Calculated properties

Bi4Se3(0001) [R-3m] on HfO2(101) [P42/nmc] by r2SCAN+rVV10 -> minimum interfacial distance 3.14 Å, interface dipole -0.12 eV